According to DFT (PBEsol), tetra-auricupride (AuCu) (+1% uniaxial strain along [110]) has an average DOS within approximately ±0.2 eV of the Fermi level of 0.297 states/eV per atom, an average Fermi velocity of 9.293 10⁵ m/s, an energy difference ΔE with respect to the unstrained lattice of 0.346 meV atom⁻¹ and a uniaxial tensile stress (negative in compression) of 0.666 GPa.